Calculated properties

Mo4S5TeSe2 (Pm) / PBEsol (remark: doubtful: it includes the strain energy of another functional's geometry) / energy of mixing ΔE_mix (reference states: Mo4S5Se3 and Mo4S5Te3, both in space group Pm): 0.833 meV atom⁻¹